At the r2SCAN+SOC level, LaOH (Fddd) (at 9 GPa) shows a directional harmonic mean hole mass ⟨1/m<sub>h</sub>*⟩⁻¹ of 1.212 m0.
At the GGA-PBEsol level, NaNbN<sub>2</sub> (R-3m) (remark: doubtful) shows a directional harmonic mean hole mass ⟨1/m<sub>h</sub>*⟩⁻¹ of 0.312 m0.
According to GGA-PBEsol, Y<sub>3</sub>AlO<sub>6</sub> (Cm) (+2.4% biaxial strain in the (001) plane) (remark: doubtful) has a directional harmonic mean hole mass ⟨1/m<sub>h</sub>*⟩⁻¹ of 3.362 m0.
According to r²SCAN, Na<sub>2</sub>HgI<sub>4</sub> (I-4) (-1% biaxial strain in the (001) plane) has a directional harmonic mean hole mass ⟨1/m<sub>h</sub>*⟩⁻¹ of 1.030 m0.
At the r²SCAN level, LaBi<sub>5</sub>Al<sub>2</sub>O<sub>12</sub> (Cm) (remark: doubtful) shows a directional harmonic mean hole mass ⟨1/m<sub>h</sub>*⟩⁻¹ of 2.170 m0.
According to r²SCAN, NaBr (Cmcm) has a directional harmonic mean hole mass ⟨1/m<sub>h</sub>*⟩⁻¹ of 1.400 m0.
At the mBJ level, Sc2YAl2N5 (C2/m) shows a directional harmonic mean hole mass ⟨1/m<sub>h</sub>*⟩⁻¹ of 0.495 m0.
At the BLYP level, HfGeSi<sub>2</sub>O<sub>8</sub> (P3m1) (at 4.5 GPa) shows a directional harmonic mean hole mass ⟨1/m<sub>h</sub>*⟩⁻¹ of 1.681 m0.